First-principles data

Within LAK, La4PTe2Se (P2/m) (remark: doubtful: it includes the strain energy of another functional's geometry) is found to have a formation energy of -1.9 eV/atom. tetragonal NiRu4Nb3 (I4/mmm, tetragonal) was studied in MS1 (remark: doubtful: it includes the strain energy of another functional's geometry), where its formation energy equals -0.2 eV/atom. Ag6Sn (R-3m) was studied in LAK (remark: doubtful: it includes the strain energy of another functional's geometry), where its formation energy equals 0.1 eV/atom. monoclinic SnCa4GeTe6 (C2/m, monoclinic) was studied in LDA (remark: doubtful: it includes the strain energy of another functional's geometry), where its formation energy equals -1.1 eV/atom. tetragonal Al2Ir2La (I4/mmm, tetragonal) was studied in rev-vdW-DF2, where its formation energy equals -0.8 eV/atom. Within HSE06, hexagonal AlNiCe (P-62m, hexagonal) is found to have a formation energy of -0.6 eV/atom. rhombohedral cadmium metagermanate (CdGeO3) (R-3c, rhombohedral) was studied in MACE-MPA-0 (machine-learned potential), where its formation energy equals -1.5 eV/atom. Within r²SCAN, orthorhombic CdRb2CsF5 (Immm, orthorhombic) is found to have a formation energy of -2.8 eV/atom. Within PET-MAD-S 1.6 (machine-learned potential), monoclinic SnAsTe3 (P2_1/m, monoclinic) is found to have a formation energy of -0.1 eV/atom. rhombohedral GaFe4Ge3 (R3, rhombohedral) was studied in TM (remark: doubtful: it includes the strain energy of another functional's geometry), where its formation energy equals -0.2 eV/atom. tetragonal ScYTe (P4/nmm, tetragonal) was studied in SG4, where its formation energy equals -1.0 eV/atom. In2Ga2PSb3 (P-4m2) was studied in HSE06 (remark: doubtful: it includes the strain energy of another functional's geometry), where its formation energy equals -0.2 eV/atom. rhombohedral ZnCd7S7Se (R3m, rhombohedral) was studied in SevenNet-l3i5 (machine-learned potential), where its formation energy equals -0.7 eV/atom. Within PBEsol, triclinic ZnCu2GeTe3Se (P1, triclinic) (P1 configuration, 42% heteroatomic pairs) is found to have a formation energy of -0.2 eV/atom. orthorhombic TaBiSe4 (Pnna, orthorhombic) was studied in r²SCAN (remark: doubtful: it includes the strain energy of another functional's geometry), where its formation energy equals -0.4 eV/atom. Within PET-OMat-S (machine-learned potential), FePdSb (P4/nmm) is found to have a formation energy of -0.1 eV/atom. Within HSE06, tetragonal GaCoHf4 (P4/mcc, tetragonal) is found to have a formation energy of -0.2 eV/atom. orthorhombic Al4CuIrBa2 (Amm2, orthorhombic) was studied in PET-OMat-S (machine-learned potential), where its formation energy equals -0.4 eV/atom. Within rVV10, hexagonal Co6FeV (P-6m2, hexagonal) (remark: doubtful) is found to have a formation energy of 0.0 eV/atom. Within RPA@r²SCAN, WTiSe4 (Cmmm) is found to have a formation energy of -0.6 eV/atom. hexagonal GaNaPH (P6_3mc, hexagonal) was studied in SCAN (remark: doubtful: it includes the strain energy of another functional's geometry), where its formation energy equals -0.4 eV/atom. Within r²SCAN, monoclinic Sn3In5AuCu3 (Cm, monoclinic) is found to have a formation energy of -0.1 eV/atom. AuInS2 (P42/m) was studied in RPA@r²SCAN, where its formation energy equals -0.4 eV/atom. Within PBEsol, Hf3AuCu2Zn3 (P-62m) is found to have a formation energy of -0.3 eV/atom. PtCo7 (P-6m2) was studied in RPA@PBEsol (remark: doubtful: it includes the strain energy of another functional's geometry), where its formation energy equals -0.1 eV/atom. tetragonal Ni9Co2Mn (P4/mmm, tetragonal) was studied in PET-OMat-S (machine-learned potential), where its formation energy equals 0.0 eV/atom. trigonal Zn3Sn3Se5Te (P3m1, trigonal) was studied in PBEsol, where its formation energy equals -0.3 eV/atom. Within LDA, CsK2TlCl4 (P2/m) is found to have a formation energy of -1.9 eV/atom. Within PBEsol, orthorhombic SnW3Mn2 (Cmmm, orthorhombic) is found to have a formation energy of 0.2 eV/atom. Within PBEsol, tetragonal ZrHf2SiO8 (P-42m, tetragonal) is found to have a formation energy of -3.4 eV/atom. rhombohedral Au4CaAs2 (R-3m, rhombohedral) was studied in r²SCAN, where its formation energy equals -0.3 eV/atom. Within PBEsol, orthorhombic Pt3Ag2IrMo2 (Pmm2, orthorhombic) is found to have a formation energy of 0.0 eV/atom.